First-principles data

1. β-silicon nitride, Mg_Si-O_N, charge +1, spin 1, on the N site with 3 Si at a mean 1.74 Å, about C1 symmetry, nucleus: Mg with 3 N at 1.90 to 2.01 Å and 1 O at 1.94 Å, part of the defect, 1.97 Å from the atom with the most spin: hybrid DFT (HSE06) (remark: the isotropic part lacks core polarization) ²⁵Mg isotropic hyperfine coupling constant 3.26 MHz, anisotropic ²⁵Mg hyperfine coupling constant b (A∥ = a + 2b) -0.07 MHz
2. MgO (Fm-3m), N on O's site, charge +2, spin 1/2, about C2v symmetry, nucleus: Mg with 6 O at 2.04 to 2.29 Å, 3.06 Å from the atom with the most spin, mean of 2 alike: DD-PBE0 on HSE06 geometries (remark: this charge is never the stable one; the isotropic part lacks core polarization) ²⁵Mg isotropic hyperfine coupling constant -1.46 MHz, anisotropic ²⁵Mg hyperfine coupling constant b (A∥ = a + 2b) -0.31 MHz
3. α-quartz SiO2 (P3221), Mg on Si's site next to P on Si's site, charge 0, spin 1/2, about C1 symmetry, nucleus: Mg with 4 O at 1.83 to 1.99 Å, part of the defect, 1.99 Å from the atom with the most spin: r2SCAN on HSE06 geometries (remark: HSE06, which gave the structure, may spread the hole too far; the isotropic part lacks core polarization) ²⁵Mg isotropic hyperfine coupling constant 3.63 MHz, anisotropic ²⁵Mg hyperfine coupling constant b (A∥ = a + 2b) -0.11 MHz
4. β-gallium(III) oxide, Mg_Ga-H_i, charge +1, spin 1/2, on the Ga site with 6 O at a mean 2.00 Å, about C1 symmetry, nucleus: Mg with 6 O at 1.97 to 2.18 Å, part of the defect, 2.13 Å from the atom with the most spin: hybrid DFT (HSE06) (remark: the isotropic part lacks core polarization) ²⁵Mg isotropic hyperfine coupling constant 2.19 MHz, anisotropic ²⁵Mg hyperfine coupling constant b (A∥ = a + 2b) -0.29 MHz
5. ZnO (zinc oxide), Mg_Zn-V_Zn, charge -1, spin 1/2, about Cs symmetry, nucleus: Mg with 4 O at 1.88 to 1.98 Å, part of the defect, 3.36 Å from the atom with the most spin: DD-PBE0 on HSE06 geometries (remark: the isotropic part lacks core polarization) ²⁵Mg isotropic hyperfine coupling constant 0.09 MHz, anisotropic ²⁵Mg hyperfine coupling constant b (A∥ = a + 2b) -0.09 MHz
6. alpha-aluminum oxide, Mg_Al-H_i, charge +2, spin 1, about C1 symmetry, nucleus: Mg with 6 O at 1.89 to 2.18 Å, part of the defect, 3.32 Å from the atom with the most spin: PBEsol on HSE06 geometries (remark: the isotropic part lacks core polarization) ²⁵Mg isotropic hyperfine coupling constant -0.10 MHz, anisotropic ²⁵Mg hyperfine coupling constant b (A∥ = a + 2b) -0.07 MHz
7. monoclinic HfO2 (P21/c), Mg on Hf's site, charge -1, spin 1/2, about C1 symmetry, nucleus: Mg with 6 O at 2.02 to 2.25 Å, part of the defect, 2.17 Å from the atom with the most spin: hybrid DFT (HSE06) (remark: this charge is never the stable one; the isotropic part lacks core polarization) ²⁵Mg isotropic hyperfine coupling constant 1.96 MHz, anisotropic ²⁵Mg hyperfine coupling constant b (A∥ = a + 2b) -0.25 MHz
8. 4H-silicon carbide, Mg_Si-V_C, 4H polytype, charge +1, spin 1/2, on the hexagonal site of Si and the quasi-cubic site of C, about C1 symmetry, nucleus: Mg with 3 C at 2.08 to 2.21 Å, part of the defect, 2.21 Å from the atom with the most spin: hybrid DFT (HSE06) (remark: the isotropic part lacks core polarization) ²⁵Mg isotropic hyperfine coupling constant 8.92 MHz, anisotropic ²⁵Mg hyperfine coupling constant b (A∥ = a + 2b) -3.42 MHz